First-principles data

formula & case & method & remark & result \\
\hline
initially unpassivated aluminum (110) surface with oxygen adsorbed to an areal density of 17.8 atoms/nm² & cell area 0.90 nm² & r²SCAN+rVV10 & a rebuilt layer, which a real surface needn't reach; from a provisional projection & mean ICOHP of the intact Al–Al back bonds before modification, for surface Al bonded to 3 O of the added atoms -2.14 eV; mean ICOHP of remaining aluminum–aluminum back bonds after the modification at surface Al attached to 3 added O -1.36 eV \\
gas-phase dissociation TeH(SiMe3)⁻ → Te(SiMe3) + H⁻ & - & ωB97M-V//ωB97X-D3(BJ) & not checked against measurements; the ion is at best metastable & E_diss at 0 K 1.67 eV \\
nitrogen substituting for oxygen in amorphous indium gallium oxide with In:Ga = 1:1 & at an O site with original Ga–O bonds of 1.98 and 2.04 Å and In–O bonds of 2.16 and 2.54 Å, EF at the CBM, referenced to ½N2 and ½O2 & HISS & a learned potential made the glass; not checked against measurements, and a related check on crystals missed; one site in one model & ΔEf (charge +1) 5.94 eV; ΔEf (charge -1) 3.38 eV \\
GaN & Si(Ga), charge state +1, free-carrier scattering neglected, defect concentration 1 × 10²⁰ cm⁻³ & HSE06 (partly with r²SCAN force constants) + T-matrix and Boltzmann transport & the same calculation in r2SCAN missed its lab check on dopants that give free carriers; the defect's scattering is probably a little low & mean defect scattering rate of 1 THz phonons 0.024 ns⁻¹; mean defect scattering rate of 1.5 THz phonons 0.12 ns⁻¹; mean defect scattering rate of 2 THz phonons 0.40 ns⁻¹; mean defect scattering rate of 3 THz phonons 2.1 ns⁻¹; mean defect scattering rate of 4 THz phonons 7.5 ns⁻¹; mean defect scattering rate of 6 THz phonons 47 ns⁻¹ \\